DFT results

compound & space group & system & method & result \\
\hline
Cu2PF & R-3m & - & DFT (PBEsol) & length of lattice vector a 3.020 Å; c 18.50 Å; D$_{calc}$ 6.038 g/cm3; mean nearest-neighbour distance 2.322 Å; shortest bond length from P to its first coordination sphere 2.316 Å; longest P–neighbour distance in the first coordination sphere 2.316 Å \\
ordered Sn$_{0.5}$Si$_{1.5}$GeC & Pmm2 & [010] axis strained uniaxially by -0.75% & DFT (PBEsol) & length of lattice vector a 3.191 Å; cell length b 3.754 Å; c 10.83 Å; D$_{calc}$ 4.764 g/cm3; mean nearest-neighbour distance 2.068 Å; shortest bond length from Ge to its first coordination sphere 2.352 Å \\
GaY$_3$As$_4$ & P3m1 & pressurized to 8 GPa & DFT (PBE) & length of lattice vector a 4.649 Å; c 11.18 Å; D$_{calc}$ 5.048 g/cm3; mean nearest-neighbour distance 2.684 Å; average first-shell bond length around the As site 2.714 Å \\
HgPb$_2$S$_2$Se & P3m1 & - & DFT (PBEsol) & length of lattice vector a 4.142 Å; c 9.948 Å; D$_{calc}$ 8.518 g/cm3; mean nearest-neighbour distance 2.873 Å \\